Simulation summary

formula & space group & case & functional & remark & result \\
\hline
AlIn$_3$O$_6$ & R$\bar{3}$, No. 148 & Ga incorporated on the Al sublattice (site 1 of 2), 1-in-4 replacement & hybrid DFT (HSE06) & - & computed largest energy gap near the Fermi level 3.199 eV; computed energy separation between the highest filled and lowest empty states 3.199 eV \\
AsNi$_5$Te$_2$ & I4/mmm, No. 139 & nanosheet, 1-layer slab & rMS-RPBEl & - & density of electronic states g(E) within roughly 0.2 eV on either side of the Fermi level 0.686 states/eV per atom \\
Ba$_2$LaO$_6$Ru & R$\bar{3}$, No. 148 & Na incorporated on the Ba sublattice, 1-in-6 replacement & hybrid DFT (HSE06) & not the ground state & computed largest energy gap near the Fermi level 0.595 eV; computed energy separation between the highest filled and lowest empty states 0.405 eV; total spin moment per cell 8 Bohr magnetons; maximum local spin moment 1.883 Bohr magnetons \\
K3Au3As2 & R-3m & - & hybrid DFT (HSE06) & - & K$_0$ 23 GPa \\
AuCu$_3$In & C2/c, No. 15 & - & hybrid DFT (HSE06) & - & density of electronic states g(E) within roughly 0.4 eV on either side of the Fermi level 0.220 states/eV per atom \\
As$_5$GaIn$_4$ & Cm, No. 8 & neutral vacant In site (site 4 of 4), simulation box of 30 atoms & MS1 & doubtful & total spin moment per cell 1.038 Bohr magnetons \\
PdRh & P3m1, No. 156 & - & DFT (r2SCAN) & - & cell parameter a 2.724 Å; lattice parameter c 8.922 Å; ρ 12.12 g/cm³; average nearest-neighbor distance ⟨d$_{NN}$⟩ 2.678 Å; min. internuclear distance 2.632 Å \\
Co$_7$Rh & Fm$\bar{3}$m, No. 225 & Mn incorporated on the Rh sublattice, 1-in-4 replacement & DFT (r2SCAN) & doubtful: two programs disagree under PBEsol & total spin moment per cell 59.12 Bohr magnetons; maximum local spin moment 3.469 Bohr magnetons \\
Pt$_2$S$_8$SnTi & P2/m, No. 10 & neutral antisite Sn on the S sublattice (site 4 of 4), simulation box of 24 atoms & PBE0 & doubtful & total spin moment per cell 0.500 Bohr magnetons; maximum local spin moment 0.419 Bohr magnetons \\
Mg$_2$ScSn$_3$ (010) & Cmmm, No. 65 & 14.3 Å thick & hybrid DFT (HSE06) & - & electron work function 3.80 eV \\
rhombohedral LaGaO3 & R-3c & - & DFT (LDA) & - & formation enthalpy -2.98 eV atom⁻¹ \\
CuSn4 & P4/nbm & (100) surface, 6.3 Å film & DFT (r2SCAN) & - & surface energy γ 0.29 J m-2 \\
FePd$_5$Sb & P4/mmm, No. 123 & neutral antisite Fe on the Pd sublattice (10-fold site), 28-atom supercell, referenced to the pure elements & DFT (PBEsol) & - & formation enthalpy 1.05 eV \\
Ag3PTe4 & Pmn21 & (100) surface, 8.7 Å film & DFT (PBEsol) & - & surface energy γ 0.22 J m-2 \\
AuIr$_2$Zn$_4$ & Cmmm, No. 65 & neutral vacant Au site, simulation box of 28 atoms & r2SCAN+D3(BJ)-ATM+SOC & - & density of electronic states g(E) within roughly 0.4 eV on either side of the Fermi level 0.323 states/eV per atom \\
O$_4$VZr & P2/c, No. 13 & neutral vacant vanadium site, 24-atom supercell, referenced to the pure elements & DFT (PBEsol) & - & formation enthalpy 7.49 eV \\
Co$_5$Ta (100) & Cmmm, No. 65 & 7.1 Å thick & hybrid DFT (HSE06) & - & computed band-gap energy 0.00 eV \\
MgGa5 & C2/m & neutral B interstitial, 36-atom cell & r2SCAN+rVV10 & - & density of electronic states g(E) within roughly 0.4 eV on either side of the Fermi level 0.338 states/eV per atom \\
GaIn$_7$S$_2$Se$_6$ & P3m1, No. 156 & neutral S self-interstitial, 48-atom supercell, referenced to the pure elements & DFT (LDA) & doubtful: it includes the strain energy of another functional's geometry & formation enthalpy 0.51 eV \\
Hf3TiNi4Ga2Bi2 & C2 & - & hybrid DFT (HSE06) & - & ρ 10.75 g/cm³; average nearest-neighbor distance ⟨d$_{NN}$⟩ 2.506 Å; cell parameter a 8.420 Å; unit cell dimension b 11.91 Å; lattice parameter c 5.955 Å; interaxial angle β in the conventional cell 134.6 degrees \\
F$_2$NbS$_2$ & P$\bar{1}$, No. 2 & neutral S self-interstitial, simulation box of 30 atoms & r2SCAN+D3(BJ) & - & displacement d$_{max}$ of the most displaced host atom 0.564 Å \\
LiNaO$_2$Zn & P3m1, No. 156 & - & hybrid DFT (HSE06) & - & computed largest energy gap near the Fermi level 3.442 eV; computed energy separation between the highest filled and lowest empty states 3.442 eV \\
CdS$_3$Zn$_2$ & R3m, No. 160 & Ga incorporated on the Zn sublattice (site 1 of 2), 1-in-8 replacement & DFT (r2SCAN) & doubtful: the moment doesn't fit the electron count, so bands are partly filled on this k-mesh & total spin moment per cell 0.630 Bohr magnetons; maximum local spin moment 0.160 Bohr magnetons \\
Hf3PtS8 & - & neutral Hf vacancy (site 1 of 2) in a sheet, 36-atom cell & HLE16 & doubtful & total spin moment per cell 4 Bohr magnetons \\
CrTi$_3$Zr$_2$ & P6$_3$/mmc, No. 194 & - & HISS & - & computed band-gap energy 0.00 eV \\
La$_2$Ni$_4$PdSb$_3$ & P$\bar{4}$m2, No. 115 & neutral vacant Sb site (5-fold site), 30-atom supercell, referenced to the pure elements & DFT (PBEsol) & - & formation enthalpy 2.72 eV \\
MnSb$_2$Sr (100) & P4/nmm, No. 129 & 8.7 Å thick & PBEsol+DMFT & not the ground state & largest local d moment surviving at long times in the paramagnet 3.300 Bohr magnetons; maximum equal-time d-shell moment 3.486 Bohr magnetons \\
Ge$_4$IrLa$_2$Ni$_3$ & P$\bar{4}$m2, No. 115 & - & DFT (PBEsol) & - & cell parameter a 4.145 Å; lattice parameter c 9.889 Å \\
CHf$_3$N$_5$Zr$_3$ & Pmm2, No. 25 & neutral vacant N site (site 4 of 5), simulation box of 24 atoms & TM & - & density of electronic states g(E) within roughly 0.4 eV on either side of the Fermi level 0.313 states/eV per atom \\
Pt$_5$Se$_8$Te$_2$ & P3m1, No. 156 & neutral vacant Se site (site 8 of 8), simulation box of 45 atoms & HSE06+D3(BJ) & - & density of electronic states g(E) within roughly 0.4 eV on either side of the Fermi level 0.207 states/eV per atom \\
pyrite-type N$_2$Si (110) & - & 6.3 Å thick & DFT (r2SCAN) & - & electron affinity 4.92 eV \\
GaAl3As3Bi & R3m & - & PET-OMAD-S (machine-learned potential) & - & c$_{44}$ 27.11 GPa; maximum zone-centre phonon frequency ω$_{max}$ of the modelled cell 348.7 cm-1; Voigt-Reuss-Hill Poisson ratio ν$_{VRH}$ 0.277; longitudinal sound speed in the polycrystalline material 4.474 km s⁻¹; v$_t$ (polycrystal) 2.486 km s⁻¹; Debye temperature (elastic) 282.3 K \\